Compound	System	Theory	Remark	Thermochemical threshold energy at 0 K [eV]
the gas-phase dissociative ionization e⁻ + La(OH)3 → La(OH)2 + OH⁺ + 2 e⁻	-	ωB97M-V//ωB97X-D3(BJ)	not checked against measurements	18.24
gas-phase dissociative ionization e⁻ + V(NMe2) → V⁺ + NMe2 + 2 e⁻	-	B2GP-PLYP-D3(BJ)//ωB97X-D3(BJ)	not checked against measurements	9.48
gas-phase dissociative electron attachment e⁻ + ZrMeF → ZrF⁻ + CH3	-	CCSD(T)//ωB97X-D3(BJ)	not checked against measurements; a ground state's spin is unsure	1.98
the gas-phase ion-pair formation e⁻ + NiCl2(OMe2) → NiCl2⁻ + Me2O⁺ + e⁻	-	B2GP-PLYP-D3(BJ)//ωB97X-D3(BJ)	not checked against measurements	7.38
dissociative electron capture by gaseous TiHCl to give TiH⁻ and atomic chlorine	-	ωB97M-V//ωB97X-D3(BJ)	not checked against measurements	4.23
NH2⁺ + V(NH2) + 2e⁻ fragmentation channel of gas-phase V(NH2)2 under electron impact	-	r2SCAN-D4//ωB97X-D3(BJ)	not checked against measurements	14.71
gas-phase electron–NbF2Cl3 collision process yielding the NbFCl3⁺ fragment ion, a neutral F atom and 2 free electrons	-	B2GP-PLYP-D3(BJ)//ωB97X-D3(BJ)	not checked against measurements	12.55
gas-phase dissociative ionization e⁻ + Sn(SiMe3)Cl3 → Sn(SiMe3)Cl2 + Cl⁺ + 2 e⁻	-	r2SCAN-D4//ωB97X-D3(BJ)	not checked against measurements	16.69
e + Os(OH) → Os+ + OH- + e (ion-pair production, gas phase)	-	ωB97M-V//ωB97X-D3(BJ)	not checked against measurements; includes a large, rough spin-orbit shift	10.40
gas-phase dissociative electron attachment e⁻ + styrene → Ph⁻ + C2H3	-	PBE0-D3(BJ)//ωB97X-D3(BJ)	not checked against measurements	3.94
gas-phase ion-pair formation e⁻ + PtMe(cod) → Pt(cod)⁺ + CH3⁻ + e⁻	cod: 1,5-cyclooctadiene	ωB97M-V//ωB97X-D3(BJ)	not checked against measurements	8.54
SH⁺ + Nb(SH) + 2e⁻ fragmentation channel of gas-phase Nb(SH)2 under electron impact	-	B2GP-PLYP-D3(BJ)//ωB97X-D3(BJ)	not checked against measurements	14.07
the gas-phase dissociative ionization e⁻ + CF2Br2 → CF2Br⁺ + Br + 2 e⁻	-	r2SCAN-D4//ωB97X-D3(BJ)	-	11.07
gas-phase ion-pair formation e⁻ + BH(OMe) → B(OMe)⁺ + H⁻ + e⁻	-	B2GP-PLYP-D3(BJ)//ωB97X-D3(BJ)	not checked against measurements	10.70
Ga–F bond scission on electron attachment to gas-phase GaF giving Ga⁻ and neutral F	-	CCSD(T)//ωB97X-D3(BJ)	not checked against measurements; an atom's spin-orbit lowering may be too small	5.74
reaction SiOF(g) + e⁻ → SiO⁺(g) + F⁻(g) + e⁻	-	r2SCAN-D4//ωB97X-D3(BJ)	not checked against measurements	11.94
gas-phase reaction e + HCOF → CHF + O⁺ + 2e	-	PBE0-D3(BJ)//ωB97X-D3(BJ)	not checked against measurements	21.94
gas-phase reaction e + RhHCl2 → RhHCl + Cl⁺ + 2e	-	CCSD(T)//ωB97X-D3(BJ)	not checked against measurements; a ground state's spin is unsure	15.86
the gas-phase dissociative electron attachment e⁻ + MoCpH(CO)2 → MoH(CO)2⁻ + Cp	-	ωB97M-V//ωB97X-D3(BJ)	not checked against measurements; a ground state's spin is unsure	2.83
the gas-phase dissociative electron attachment e⁻ + RuCpMe(CO) → RuCp(CO)⁻ + CH3	-	r2SCAN-D4//ωB97X-D3(BJ)	not checked against measurements	1.06
the gas-phase dissociative electron attachment e⁻ + NbCl3 → NbCl2 + Cl⁻	-	PBE0-D3(BJ)//ωB97X-D3(BJ)	not checked against measurements	0.77
gas-phase dissociative ionization e⁻ + nOctSH → CH3CH2CH2CH2CH2CH2CH2CH2S + H⁺ + 2 e⁻	parent molecule: 1-octanethiol	B2GP-PLYP-D3(BJ)//ωB97X-D3(BJ)	not checked against measurements	17.13
electron-impact fragmentation of NbO2(OH) gas into the positive ion NbO2⁺ and the negative ion OH⁻	-	PBE0-D3(BJ)//ωB97X-D3(BJ)	not checked against measurements	11.13
dissociative electron attachment to gas-phase SnFI3 yielding F⁻ and SnI3	-	CCSD(T)//ωB97X-D3(BJ)	not checked against measurements	1.19